According to PBEsol, Ag2CO3 [P21/m] (at 8 GPa) has a VRH shear modulus G of 24.46 GPa, a Young's modulus (Voigt–Reuss–Hill average) of 68.61 GPa, an isotropic Poisson ratio (VRH) of 0.403, a speed of sound (longitudinal, polycrystalline) of 4.657 km s⁻¹ and a polycrystalline transverse sound velocity of 1.880 km s⁻¹. At the MACE-MPA-0 (machine-learned potential) level, Li2V2SeS5 [No. 1] shows a VRH shear modulus G of 5.38 GPa, a Young's modulus (Voigt–Reuss–Hill average) of 14.20 GPa, a highest zone-center phonon frequency of the computed cell of 478.8 cm⁻¹, an isotropic Poisson ratio (VRH) of 0.320, a speed of sound (longitudinal, polycrystalline) of 2.871 km s⁻¹ and a polycrystalline transverse sound velocity of 1.477 km s⁻¹.